DFT results

r2SCAN+rVV10 predicts that TaNiSe2 in P2_1/c, #14 has a states at the Fermi level per eV per atom of its element (Ni 3d) of 0.25, a states at the Fermi level per eV per atom of its element (Ta 5d) of 0.58 and a states at the Fermi level per eV per atom of its element (Se 4p) of 0.089.
r2SCAN gives SrNi2Cu in R3m, #160 a states at the Fermi level per eV per atom of its element (Sr 4d) of 0.21, a states at the Fermi level per eV per atom of its element (Ni 3d) of 0.66 and a states at the Fermi level per eV per atom of its element (Cu 3d) of 0.12.
r2SCAN gives Pt2Cu3Ga in C2/c, #15 a states at the Fermi level per eV per atom of its element (Pt 5d) of 0.24, a states at the Fermi level per eV per atom of its element (Cu 3d) of 0.11, a states at the Fermi level per eV per atom of its element (Ga 4s) of 0.096 and a states at the Fermi level per eV per atom of its element (Ga 4p) of 0.30.
r2SCAN predicts that ScAgZnIn in F-43m, #216 has a states at the Fermi level per eV per atom of its element (Sc 3d) of 0.70, a states at the Fermi level per eV per atom of its element (Ag 4d) of 0.034, a states at the Fermi level per eV per atom of its element (Zn 3d) of 0.007, a states at the Fermi level per eV per atom of its element (In 5s) of 0.017 and a states at the Fermi level per eV per atom of its element (In 5p) of 0.19.
r2SCAN gives YRh2Ga in R-3m, #166 a states at the Fermi level per eV per atom of its element (Y 4d) of 0.45, a states at the Fermi level per eV per atom of its element (Rh 4d) of 0.38, a states at the Fermi level per eV per atom of its element (Ga 4s) of 0.030 and a states at the Fermi level per eV per atom of its element (Ga 4p) of 0.30.
r2SCAN gives CrPd6Al in Cmmm, #65 a states at the Fermi level per eV per atom of its element (Cr 3d) of 1.49, a states at the Fermi level per eV per atom of its element (Pd 4d) of 0.55 and a states at the Fermi level per eV per atom of its element (Al 3p) of 0.18.
r2SCAN predicts that SrLa(BO3)2 in C2/c, #15 has a states at the Fermi level per eV per atom of its element (Sr 4d) of 0.029, a states at the Fermi level per eV per atom of its element (La 5d) of 0.037, a states at the Fermi level per eV per atom of its element (La 4f) of 0.025, a states at the Fermi level per eV per atom of its element (B 2p) of 0.002 and a states at the Fermi level per eV per atom of its element (O 2p) of 0.34.
r2SCAN predicts that MgHf2Mo in P4/mmm, #123 has a states at the Fermi level per eV per atom of its element (Hf 5d) of 0.74 and a states at the Fermi level per eV per atom of its element (Mo 4d) of 0.84.
r2SCAN gives Ru in Fm-3m, #225 a states at the Fermi level per eV per atom of its element (Ru 4d) of 0.99.
r2SCAN predicts that BaSr2Al2Sn2 in Immm, #71 has a states at the Fermi level per eV per atom of its element (Ba 5d) of 0.58, a states at the Fermi level per eV per atom of its element (Sr 4d) of 0.28, a states at the Fermi level per eV per atom of its element (Al 3p) of 0.23, a states at the Fermi level per eV per atom of its element (Sn 5s) of 0.002 and a states at the Fermi level per eV per atom of its element (Sn 5p) of 0.15.
r2SCAN predicts that Y4Ir in I4/m, #87 has a states at the Fermi level per eV per atom of its element (Y 4d) of 0.80 and a states at the Fermi level per eV per atom of its element (Ir 5d) of 0.37.
r2SCAN gives Au4Ga2Sn in Cmmm, #65 a states at the Fermi level per eV per atom of its element (Au 5d) of 0.092, a states at the Fermi level per eV per atom of its element (Ga 4s) of 0.15, a states at the Fermi level per eV per atom of its element (Ga 4p) of 0.32, a states at the Fermi level per eV per atom of its element (Sn 5s) of 0.11 and a states at the Fermi level per eV per atom of its element (Sn 5p) of 0.44.
r2SCAN gives HfPd5Zn in P4/mmm, #123 a states at the Fermi level per eV per atom of its element (Hf 5d) of 0.61, a states at the Fermi level per eV per atom of its element (Pd 4d) of 0.15 and a states at the Fermi level per eV per atom of its element (Zn 3d) of 0.008.
r2SCAN gives V4MoCr3 in Pmmm, #47 a states at the Fermi level per eV per atom of its element (V 3d) of 0.85, a states at the Fermi level per eV per atom of its element (Mo 4d) of 0.70 and a states at the Fermi level per eV per atom of its element (Cr 3d) of 0.84.
r2SCAN predicts that Y3Rh2Sn3 in Cmcm, #63 has a states at the Fermi level per eV per atom of its element (Y 4d) of 0.59, a states at the Fermi level per eV per atom of its element (Rh 4d) of 0.48, a states at the Fermi level per eV per atom of its element (Sn 5s) of 0.024 and a states at the Fermi level per eV per atom of its element (Sn 5p) of 0.36.
r2SCAN gives Sc2Fe2CP2 in C2/m, #12 a states at the Fermi level per eV per atom of its element (Sc 3d) of 0.57, a states at the Fermi level per eV per atom of its element (Fe 3d) of 0.79, a states at the Fermi level per eV per atom of its element (C 2p) of 0.12 and a states at the Fermi level per eV per atom of its element (P 3p) of 0.15.
r2SCAN predicts that Cu11As3 in Amm2, #38 has a states at the Fermi level per eV per atom of its element (Cu 3d) of 0.070, a states at the Fermi level per eV per atom of its element (As 4s) of 0.035 and a states at the Fermi level per eV per atom of its element (As 4p) of 0.29.
r2SCAN predicts that Ca2Ni4Ga3Sn in P-4m2, #115 has a states at the Fermi level per eV per atom of its element (Ca 3d) of 0.31, a states at the Fermi level per eV per atom of its element (Ni 3d) of 0.61, a states at the Fermi level per eV per atom of its element (Ga 4s) of 0.062, a states at the Fermi level per eV per atom of its element (Ga 4p) of 0.40, a states at the Fermi level per eV per atom of its element (Sn 5s) of 0.032 and a states at the Fermi level per eV per atom of its element (Sn 5p) of 0.46.
r2SCAN+rVV10 gives Sr2GaSnTe5 in Cmc2_1, #36 a states at the Fermi level per eV per atom of its element (Te 5p) of 0.39.
r2SCAN predicts that Y3Cu2Zn in P-3m1 has a states at the Fermi level per eV per atom of its element (Y 4d) of 0.78, a states at the Fermi level per eV per atom of its element (Cu 3d) of 0.098 and a states at the Fermi level per eV per atom of its element (Zn 3d) of 0.011.
r2SCAN gives LaYAl in I4mm, #107 a states at the Fermi level per eV per atom of its element (La 5d) of 0.81, a states at the Fermi level per eV per atom of its element (La 4f) of 0.11, a states at the Fermi level per eV per atom of its element (Y 4d) of 0.78 and a states at the Fermi level per eV per atom of its element (Al 3p) of 0.26.
r2SCAN predicts that Ta3Fe in P4/mmm has a states at the Fermi level per eV per atom of its element (Ta 5d) of 0.51 and a states at the Fermi level per eV per atom of its element (Fe 3d) of 0.38.
r2SCAN gives Ti2Pd2Au2InAl in P-4m2 a states at the Fermi level per eV per atom of its element (Ti 3d) of 1.28, a states at the Fermi level per eV per atom of its element (Pd 4d) of 0.23, a states at the Fermi level per eV per atom of its element (Au 5d) of 0.13, a states at the Fermi level per eV per atom of its element (In 5s) of 0.018, a states at the Fermi level per eV per atom of its element (In 5p) of 0.23 and a states at the Fermi level per eV per atom of its element (Al 3p) of 0.31.
r2SCAN predicts that GaCr4S8 in F-43m, #216 has a states at the Fermi level per eV per atom of its element (Ga 4s) of 0.003, a states at the Fermi level per eV per atom of its element (Ga 4p) of 0.004, a states at the Fermi level per eV per atom of its element (Cr 3d) of 0.88 and a states at the Fermi level per eV per atom of its element (S 3p) of 0.68.
r2SCAN gives Sc3Rh2Ge4 in C2/m, #12 a states at the Fermi level per eV per atom of its element (Sc 3d) of 0.84, a states at the Fermi level per eV per atom of its element (Rh 4d) of 0.60, a states at the Fermi level per eV per atom of its element (Ge 4s) of 0.026 and a states at the Fermi level per eV per atom of its element (Ge 4p) of 0.25.
r2SCAN predicts that Y2Ir4ZnGe3 in P-4m2, #115 has a states at the Fermi level per eV per atom of its element (Y 4d) of 0.80, a states at the Fermi level per eV per atom of its element (Ir 5d) of 0.47, a states at the Fermi level per eV per atom of its element (Zn 3d) of 0.020, a states at the Fermi level per eV per atom of its element (Ge 4s) of 0.047 and a states at the Fermi level per eV per atom of its element (Ge 4p) of 0.46.
r2SCAN predicts that YSnGe in Cmcm, #63 has a states at the Fermi level per eV per atom of its element (Y 4d) of 0.51, a states at the Fermi level per eV per atom of its element (Sn 5s) of 0.035, a states at the Fermi level per eV per atom of its element (Sn 5p) of 0.39, a states at the Fermi level per eV per atom of its element (Ge 4s) of 0.020 and a states at the Fermi level per eV per atom of its element (Ge 4p) of 0.21.
r2SCAN gives Zr3Fe8Ga in P3m1 a states at the Fermi level per eV per atom of its element (Zr 4d) of 0.43, a states at the Fermi level per eV per atom of its element (Fe 3d) of 0.52, a states at the Fermi level per eV per atom of its element (Ga 4s) of 0.028 and a states at the Fermi level per eV per atom of its element (Ga 4p) of 0.30.
r2SCAN gives La2Ce3AcN6 in C2/m, #12 a states at the Fermi level per eV per atom of its element (N 2p) of 0.032.
r2SCAN predicts that Rh2TiGa in I4/mmm, #139 has a states at the Fermi level per eV per atom of its element (Rh 4d) of 0.22, a states at the Fermi level per eV per atom of its element (Ti 3d) of 0.40, a states at the Fermi level per eV per atom of its element (Ga 4s) of 0.014 and a states at the Fermi level per eV per atom of its element (Ga 4p) of 0.16.
r2SCAN gives Ba2Ir3Sn5 in Ibam, #72 a states at the Fermi level per eV per atom of its element (Ba 5d) of 0.42, a states at the Fermi level per eV per atom of its element (Ir 5d) of 0.51, a states at the Fermi level per eV per atom of its element (Sn 5s) of 0.039 and a states at the Fermi level per eV per atom of its element (Sn 5p) of 0.34.
r2SCAN gives Pd8SiP2 in C2/m, #12 a states at the Fermi level per eV per atom of its element (Pd 4d) of 0.25, a states at the Fermi level per eV per atom of its element (Si 3p) of 0.34 and a states at the Fermi level per eV per atom of its element (P 3p) of 0.42.